formula & space group & system & theory & remark & result \\
\hline
hafnon (hafnium silicate) & - & V$_{\mathrm{Hf}}$-Si$_{\mathrm{Hf}}$ pair, q = -4, point group C2 & PBEsol at r²SCAN's lattice & - & mean distance from Si to 2 O neighbours (for the defect's Si) 1.603 Å \\
a-Ga$_2$O$_3$ & - & Ga atom (bonded to 5 O; 3.86 Å from the defect) at an O vacancy holding two H (charge 0; as two H on metals; the missing O was bonded to 3 Ga; nearest metals Ga at 1.8 Å, Ga at 1.9 Å, Ga at 2.0 Å, Ga at 2.8 Å and Ga at 3.2 Å) & r²SCAN & not checked against measurements; a learned potential made the glass; with the core hole its sign may differ & initial-state Ga 1s binding-energy shift (relative to its element's mean in the defect-free film) 0.13 eV; initial-state Ga 1s binding-energy shift (relative to the same atom without the defect) 0.06 eV \\
gallium antimonide & F$\bar{4}$3m & Mg_Ga substitutional defect at a 30° Shockley partial with Ga core, Burgers vector 1/6⟨112⟩, line along ⟨110⟩, glide plane (111), core structure: glide set, with its core atoms paired along the line, one defect per 17.3 Å of line & dielectric-dependent r²SCAN hybrid on r²SCAN geometries & the same calculation in r2SCAN missed its lab check in Si; includes the potential of a charged line, which depends on the cell; an electronic state is unsure & binding energy to the dislocation (positive if they attract, charge -1) 0.22 eV \\
interstitial F near the interface of amorphous HfO2 on amorphous InGaZn4O7 & - & 1.9 Å into the amorphous InGaZn4O7 from interface 1, bonded to 2 Zn at charge -1 & r²SCAN & one site in one model; shallow levels aren't counted; includes a wider rearrangement of the stack; the defect moves or rebonds away from this site & stable charge across the gap of amorphous InGaZn4O7 -1 e \\
gas-phase ligand exchange Ti(CH3)2Cp2 + Si2H6 → TiH(CH3)Cp2 + CH3SiH2SiH3 & - & - & PBE0-D3(BJ)//ωB97X-D3(BJ) & not checked against measurements & reaction enthalpy at 298 K -31.8 kJ/mol \\
clean (110)-oriented In$_{0.5}$Ga$_{0.5}$As surface & - & surface In atom (bonded to 3 As, and to Cl of the adsorbate; 0.3 Å below the adsorbate-free surface's top heavy atom) beside reacted Cl2 (split into Cl (on In) and Cl (on As)), surface coverage 0.69 nm⁻² & PBEsol ΔSCF on r²SCAN+rVV10 geometries & its lab check passed, but had no case like this; the alloy is an ordered stand-in; its calibration, in a metal, may not carry over; other products may be lower & core-level In 3d5/2 binding energy (from the vacuum level of the adsorbate-free surface, calibrated to one measured line) 449.03 eV \\
the reaction Zr(Cp)* → Zr* + (Cp)* on Al-terminated D023-ZrAl3(110) & - & - & optB88-vdW//rev-vdW-DF2 & this method puts whole depositions too far uphill & reaction energy (each species adsorbed separately) 1.96 eV \\
bixbyite yttrium oxide & - & Cu$_{\mathrm{Y}}$ center, Y sublattice position coordinated by 6 O atoms, mean separation 2.28 Å, total spin magnetization 2 μB (charge state +2), 1 μB (charge state +1) & HISS & the same atoms are lower as another defect; such values missed their lab check & relaxation energy (charge +2, from the geometry of charge +1) 1.34 eV; Huang Rhys factor (charge +2, from the geometry of charge +1) 34; effective phonon energy (charge +2, along the +2/+1 configuration coordinate) 34 meV; relaxation energy (charge +1, from the geometry of charge +2) 1.35 eV; Huang Rhys factor (charge +1, from the geometry of charge +2) 33; effective phonon energy (charge +1, along the +2/+1 configuration coordinate) 37 meV \\
reaction Rh(C2H4)2(Cp)* → Rh(C2H4)2* + (Cp)* on Rh(111) precovered with 1.3 (Cp) per nm² & - & simulation cell of 1.57 nm² in the surface plane & harmonic transition-state theory on RPBE//rev-vdW-DF2 & the path may rise further; only an estimate, as no saddle converged; may be too fast, as any rise to the separated fragments isn't counted; the reactant is unbound in this method, so this means little & log10 of the forward rate constant in s⁻¹ (200 °C) 8.3; log10 of the forward rate constant in s⁻¹ (300 °C) 9.1; log10 of the forward rate constant in s⁻¹ (400 °C) 9.8 \\
molybdenum & Im$\bar{3}$m & iridium diffusion by exchange with a vacancy, on the Mo sublattice, in a pair with one Mo vacancy & RPBE on r²SCAN geometries & the same calculation in r2SCAN missed its lab check on differences between solutes & activation energy of diffusion with equilibrium vacancies 3.37 eV; activation energy of diffusion at a fixed vacancy concentration 0.58 eV \\
3C-silicon carbide & F$\bar{4}$3m & Pt$_{\mathrm{Si}}$ center, N↑ − N↓ equivalent to 0 μB at q = +2 and 1 μB at q = +1 & HISS & the same atoms are lower as another defect; this method missed its lab check & transition level above valence band (+2/+1) 0.86 eV; transition level below conduction band (+2/+1) 1.90 eV \\
zinc-blende BP & F-43m & Cr on B's site, charge +1, 2 unpaired electrons & HSE06 (partly with r²SCAN force constants) + T-matrix & not checked against measurements; leaves out scattering by the defect's spin or reorientation; from a small supercell, whose images affect the defect strongly & lowest resonant phonon-scattering frequency (sharp or broad, from the scattering phase shifts) 3.7 THz \\
polar o-ZrO$_2$ with 6.25% of the cations replaced by Ga and 1.56% of the O sites left vacant as compensation & - & ε$_{xx}$ = ε$_{yy}$ = +3% referred to the polar phase's (001) plane, this phase's own lowest-energy orientation, one SQS realization, Zr$_{30}$Ga$_2$O$_{63}$ & HSE06 on r²SCAN+rVV10 geometries & not checked against measurements; the polar phase is strongly distorted & energy relative to the polar Pca21 film -19.7 meV per formula unit \\
free-standing (101) slab of tetragonal (P42/nmc) ZrO$_2$ with 6 cation layers & - & indexed on a 3.6 × 3.6 × 5.2 Å cell, clean surfaces, 1 Hf substituting for Zr per 45 Å² cell, dopants in the subsurface cation layer & r²SCAN+rVV10 & this method missed its lab check & segregation energy from the film's middle (negative if favorable) -0.007 eV per Hf \\
H-capped Si(111) (one H per top Si) after extra H uptake of 6.9 per nm² & - & recoil ejection of H from the surface, 4.243 eV H recoil perpendicular to and away from the surface, outermost site, 1 H–Si surface bond, cell area 1.15 nm², 0 K, one run & r²SCAN molecular dynamics & - & rise of the H (at 1.94 fs) 0.54 Å; rise of the H (at 4.16 fs) 1.06 Å; rise of the H (at 7.02 fs) 1.55 Å; rise of the H (at 11.61 fs) 2.04 Å; rise of the H (at 20.76 fs) 2.52 Å \\
zinc-blende SiGe & F$\bar{4}$3m & Ta$_{\mathrm{Si}}$ center, an ordered alloy, charge 0, spin 1/2, about D2d symmetry, nucleus: Ge with 3 Si at 2.39 to 2.40 Å and 1 Ta at 2.53 Å, 2.53 Å from the atom with the most spin, mean of 4 alike & HSE06 & the isotropic part lacks core polarization & principal ⁷³Ge hyperfine value (smallest in size) 13.7 MHz; principal ⁷³Ge hyperfine value (middle in size) 14.2 MHz; principal ⁷³Ge hyperfine value (largest in size) 15.8 MHz \\